First-principles data

Crystal	Symmetry	Case	Functional	Remark	Result
AlIr	No. 221	freestanding 0.64-nm-thick (110)-oriented thin film, 3 atomic layers, with 7.9 H atoms/nm² adsorbed in an ordered layer on the top face, 300 K, current along [1-10]	r²SCAN	not checked against measurements	ballistic conductance per width G/W at -0.2 eV relative to the Fermi level 5.22 G₀/nm; ballistic conductance per width G/W at -0.1 eV relative to the Fermi level 4.83 G₀/nm; ballistic conductance per width G/W at +0.1 eV relative to the Fermi level 3.71 G₀/nm; ballistic conductance per width G/W at +0.2 eV relative to the Fermi level 3.39 G₀/nm
Cu	No. 225	freestanding 0.25-nm-thick (110)-oriented thin film, 2 atomic layers, 300 K, current along [001]	RPBE on rescaled r²SCAN geometries	not checked against measurements	ballistic conductance per width G/W at -0.2 eV relative to the Fermi level 3.78 G₀/nm; ballistic conductance per width G/W at -0.1 eV relative to the Fermi level 4.05 G₀/nm; ballistic conductance per width G/W at +0.1 eV relative to the Fermi level 4.42 G₀/nm; ballistic conductance per width G/W at +0.2 eV relative to the Fermi level 4.59 G₀/nm
Ir	No. 225	freestanding 0.22-nm-thick (111)-oriented thin film, 1 atomic layer, 300 K, current along [10-1]	RPBE on rescaled r²SCAN geometries	not checked against measurements; the relaxation wasn't fully converged	ballistic conductance per width G/W at -0.2 eV relative to the Fermi level 9.99 G₀/nm; ballistic conductance per width G/W at -0.1 eV relative to the Fermi level 9.93 G₀/nm; ballistic conductance per width G/W at +0.1 eV relative to the Fermi level 9.22 G₀/nm; ballistic conductance per width G/W at +0.2 eV relative to the Fermi level 8.74 G₀/nm
MoP	No. 187	freestanding 1.12-nm-thick (101̄0)-oriented thin film, 8 atomic layers, unlike faces with the top one P-terminated, with 9.7 N atoms/nm² adsorbed in an ordered layer on the top face, 300 K, current along [0001]	RPBE on rescaled r²SCAN geometries	not checked against measurements	ballistic conductance per width G/W at -0.2 eV relative to the Fermi level 10.3 G₀/nm; ballistic conductance per width G/W at -0.1 eV relative to the Fermi level 10.7 G₀/nm; ballistic conductance per width G/W at +0.1 eV relative to the Fermi level 9.33 G₀/nm; ballistic conductance per width G/W at +0.2 eV relative to the Fermi level 8.64 G₀/nm
TaN	No. 187	freestanding 0.51-nm-thick (101̄0)-oriented thin film, 4 atomic layers, unlike faces with the top one Ta-terminated, 300 K, current along [1-210]	PBEsol on rescaled r²SCAN geometries	not checked against measurements; a lower magnetic state may have been missed	ballistic conductance per width G/W at -0.2 eV relative to the Fermi level 6.61 G₀/nm; ballistic conductance per width G/W at -0.1 eV relative to the Fermi level 6.23 G₀/nm; ballistic conductance per width G/W at +0.1 eV relative to the Fermi level 5.28 G₀/nm; ballistic conductance per width G/W at +0.2 eV relative to the Fermi level 5.60 G₀/nm
Al₂Cu	No. 140	freestanding 0.71-nm-thick (110)-oriented thin film, 7 atomic layers, both faces Al-terminated and cut 0.77 Å above the next Cu layer, 300 K, current along [1-1-1]	PBEsol on rescaled r²SCAN geometries	not checked against measurements	ballistic conductance per width G/W at -0.2 eV relative to the Fermi level 10.3 G₀/nm; ballistic conductance per width G/W at -0.1 eV relative to the Fermi level 10.1 G₀/nm; ballistic conductance per width G/W at +0.1 eV relative to the Fermi level 9.74 G₀/nm; ballistic conductance per width G/W at +0.2 eV relative to the Fermi level 9.44 G₀/nm
CoSi₂	No. 225	freestanding 0.75-nm-thick (110)-oriented thin film, 4 atomic layers, with 5 H atoms/nm² adsorbed in an ordered layer on the top face, 300 K, current along [1-10]	RPBE on rescaled r²SCAN geometries	not checked against measurements	ballistic conductance per width G/W at -0.2 eV relative to the Fermi level 5.97 G₀/nm; ballistic conductance per width G/W at -0.1 eV relative to the Fermi level 6.76 G₀/nm; ballistic conductance per width G/W at +0.1 eV relative to the Fermi level 5.81 G₀/nm; ballistic conductance per width G/W at +0.2 eV relative to the Fermi level 4.28 G₀/nm
MoSi₂	No. 139	freestanding 0.45-nm-thick (110)-oriented thin film, 2 atomic layers, 300 K, current along [1-1-1]	r²SCAN	not checked against measurements	ballistic electrical conductance per unit transverse length 4.02 G₀/nm; ballistic Landauer conductance per cross-sectional area G/A 0.688 ×10¹⁵ S/m²; per-area ballistic conductance ratio (G/A)/(G/A)_bulk 5.09; σ/σ_bulk (same constant τ) 3.22
Al	No. 225	freestanding 0.4-nm-thick (100)-oriented thin film, 2 atomic layers, 300 K, current along [011]	PBEsol on rescaled r²SCAN geometries	not checked against measurements	ballistic electrical conductance per unit transverse length 8.49 G₀/nm; ballistic Landauer conductance per cross-sectional area G/A 1.64 ×10¹⁵ S/m²; per-area ballistic conductance ratio (G/A)/(G/A)_bulk 1.12; σ/σ_bulk (same constant τ) 0.977
ScAl₃	No. 221	freestanding 0.71-nm-thick (111)-oriented thin film, 3 atomic layers, with 3.5 H atoms/nm² adsorbed in an ordered layer on the top face, 300 K, current along [1-21]	r²SCAN	not checked against measurements	ballistic conductance per width G/W at -0.2 eV relative to the Fermi level 4.20 G₀/nm; ballistic conductance per width G/W at -0.1 eV relative to the Fermi level 3.46 G₀/nm; ballistic conductance per width G/W at +0.1 eV relative to the Fermi level 3.24 G₀/nm; ballistic conductance per width G/W at +0.2 eV relative to the Fermi level 4.42 G₀/nm
AlNi	No. 221	freestanding 1.73-nm-thick (111)-oriented thin film, 21 atomic layers, both faces Al-terminated, 300 K, current along [1-21]	r²SCAN	not checked against measurements	ballistic conductance per width G/W at -0.2 eV relative to the Fermi level 16.4 G₀/nm; ballistic conductance per width G/W at -0.1 eV relative to the Fermi level 16.1 G₀/nm; ballistic conductance per width G/W at +0.1 eV relative to the Fermi level 16.1 G₀/nm; ballistic conductance per width G/W at +0.2 eV relative to the Fermi level 15.0 G₀/nm
Ru	No. 194	freestanding 0.64-nm-thick (0001)-oriented thin film, 3 atomic layers, with 7.9 H atoms/nm² adsorbed in an ordered layer on the top face, 300 K, current along [11-20]	RPBE on rescaled r²SCAN geometries	not checked against measurements	ballistic conductance per width G/W at -0.2 eV relative to the Fermi level 10.7 G₀/nm; ballistic conductance per width G/W at -0.1 eV relative to the Fermi level 11.1 G₀/nm; ballistic conductance per width G/W at +0.1 eV relative to the Fermi level 12.0 G₀/nm; ballistic conductance per width G/W at +0.2 eV relative to the Fermi level 12.7 G₀/nm
TaAs	No. 109	freestanding 0.67-nm-thick (112)-oriented thin film, 6 atomic layers, unlike faces with the top one Ta-terminated, 300 K, current along [11-1]	r²SCAN	not checked against measurements; magnetic here, unlike the bulk, perhaps spuriously; functionals differ widely on its moments; very sensitive to the Fermi level	ballistic conductance per width G/W at -0.2 eV relative to the Fermi level 2.52 G₀/nm; ballistic conductance per width G/W at -0.1 eV relative to the Fermi level 2.22 G₀/nm; ballistic conductance per width G/W at +0.1 eV relative to the Fermi level 1.09 G₀/nm; ballistic conductance per width G/W at +0.2 eV relative to the Fermi level 1.64 G₀/nm
AlCo	No. 221	freestanding 1.2-nm-thick (110)-oriented thin film, 6 atomic layers, with 8.9 N atoms/nm² adsorbed in an ordered layer on the top face, 300 K, current along [1-10]	r²SCAN on rescaled PBEsol geometries	not checked against measurements	ballistic electrical conductance per unit transverse length 4.23 G₀/nm; ballistic Landauer conductance per cross-sectional area G/A 0.274 ×10¹⁵ S/m²; per-area ballistic conductance ratio (G/A)/(G/A)_bulk 0.722; σ/σ_bulk (same constant τ) 0.481; G_bal/G_bal,clean along the same crystal direction 0.645
Mo	No. 229	freestanding 1.73-nm-thick (100)-oriented thin film, 11 atomic layers, 300 K, current along [011]	RPBE on rescaled r²SCAN geometries	not checked against measurements	ballistic conductance per width G/W at -0.2 eV relative to the Fermi level 17.0 G₀/nm; ballistic conductance per width G/W at -0.1 eV relative to the Fermi level 17.8 G₀/nm; ballistic conductance per width G/W at +0.1 eV relative to the Fermi level 19.4 G₀/nm; ballistic conductance per width G/W at +0.2 eV relative to the Fermi level 21.3 G₀/nm
TiAl₃	No. 139	freestanding 0.69-nm-thick (112)-oriented thin film, D022 structure, 3 atomic layers, 300 K, current along [11-1]	RPBE on rescaled r²SCAN geometries	not checked against measurements; functionals differ widely on its moments	ballistic electrical conductance per unit transverse length 4.27 G₀/nm; ballistic Landauer conductance per cross-sectional area G/A 0.476 ×10¹⁵ S/m²; per-area ballistic conductance ratio (G/A)/(G/A)_bulk 0.947; σ/σ_bulk (same constant τ) 0.569; majority-spin fraction of the ballistic conductance 55 %